Computed values

PBEsol run on Cu₂ScGaO₄ (P-6m2, #187), 2 + 2 superlattice finished: bulk modulus B = 154 GPa
PET-MAD-S 1.6 (machine-learned potential) run on MgInNb6 (P-4m2), 2 + 2 superlattice finished: bulk modulus B = 132 GPa
MEAM (force field) run on MnFeCo2Ni2 (P4mm), 1 + 1 superlattice finished: bulk modulus B = 186 GPa
PET-OMat-S+D3(BJ) (machine-learned potential) run on ordered InI₀.₅Br₀.₅ (Amm2, #38), 1 + 1 superlattice finished: bulk modulus B = 18 GPa
PBEsol run on Pb2HfTiN4 (Cm), 1 + 1 superlattice finished: bulk modulus B = 82 GPa
MACE-MPA-0 (machine-learned potential) run on In₂MnAlO₆ (P-3m1, #164), 2 + 2 superlattice finished: bulk modulus B = 169 GPa
PBE run on KAgTa₂O₆ (P4/mmm, #123), 1 + 1 superlattice finished: bulk modulus B = 196 GPa
PET-OMat-S (machine-learned potential) run on Hf₂Zr₂CN₃ (C2/m, #12), 2 + 2 superlattice finished: bulk modulus B = 239 GPa
PET-OMAD-S (machine-learned potential) run on ordered Mo₀.₅W₀.₅Si₂ (Pmmn, #59), 2 + 2 superlattice finished: bulk modulus B = 208 GPa
Stillinger-Weber (force field) run on Cd₃STeSe (Pmm2, #25), 1 + 1 superlattice finished: bulk modulus B = 51 GPa
PBE run on PdAs2 (C2/c) finished: bulk modulus B = 74 GPa
SevenNet-0 (machine-learned potential) run on Li₂MgAg (Pmmm, #47), 3 + 3 superlattice finished: bulk modulus B = 30 GPa
PET-OMat-S (machine-learned potential) run on Pb₃CdSe₂S₂ (R3m, #160), 2 + 2 superlattice finished: bulk modulus B = 51 GPa
PET-OMAD-S (machine-learned potential) run on Li₄Hf₂TaV (Pmm2, #25), 1 + 1 superlattice finished: bulk modulus B = 62 GPa
PET-OMat-S (machine-learned potential) run on ScTlS₂ (R-3m, #166) finished: bulk modulus B = 51 GPa
PET-MAD-S 1.6 (machine-learned potential) run on PdPtCd₄Zn₂ (Pmm2, #25), 1 + 1 superlattice finished: bulk modulus B = 95 GPa
MACE-MPA-0 (machine-learned potential) run on CoNiSi₂Ge₂ (R3m, #160), 4 + 4 superlattice finished: bulk modulus B = 148 GPa
MACE-MPA-0 (machine-learned potential) run on ordered Ba₁.₅Sr₀.₅Sb (Immm, #71) finished: bulk modulus B = 23 GPa
PET-OMAD-S (machine-learned potential) run on LiLaCdSbAs (Pmmm, #47), 1 + 1 superlattice finished: bulk modulus B = 52 GPa
SevenNet-0 (machine-learned potential) run on Mn₂NiCuBiSb (P-4m2, #115), 2 + 2 superlattice finished: bulk modulus B = 89 GPa
PBEsol run on ordered AlP₀.₅As₀.₅ (R3m, #160) finished: bulk modulus B = 79 GPa
Stillinger-Weber (force field) run on ordered ZnTe₀.₂₅S₀.₂₅Se₀.₅ (P3m1, #156), 1 + 1 superlattice finished: bulk modulus B = 88 GPa
revPBE run on CuAu-ordered GaSb₀.₅As₀.₅ (P-4m2, #115), 1 + 1 superlattice finished: bulk modulus B = 49 GPa
PET-OMAD-S (machine-learned potential) run on Cd2ZnHgS2Se2 (P3m1), 3 + 3 superlattice finished: bulk modulus B = 58 GPa